Simulation summary

[HSE] NaFe2Cl8 (C2/m): calculated E_g = 1.67 eV